Within PBEsol with the coupling to phonons, BiRuZr (space group F-43m, no. 216) is found to have an electronic specific heat coefficient γ of 16.60 mJ/(mol K²).

MgBa2Si (space group P4/nmm, no. 129) was studied in PBEsol with the coupling to phonons, where its electronic specific heat coefficient γ equals 6.25 mJ/(mol K²).

GaAl (space group P63/mmc) was studied in PBEsol with the coupling to phonons, where its electronic specific heat coefficient γ equals 3.25 mJ/(mol K²).

Within PBEsol with the coupling to phonons, ThBN (space group Cmcm, no. 63) is found to have an electronic specific heat coefficient γ of 2.72 mJ/(mol K²).